First-principles data

formula  symmetry  method  result
barium thiocyanate  C2/c  r2SCAN  electronic contribution to the dielectric constant from r2SCAN 3.27
Al8As7N  F-43m  r2SCANh  crystallographic density D_x 3.77 g/cc; energy above the convex hull of competing phases 171 meV atom⁻¹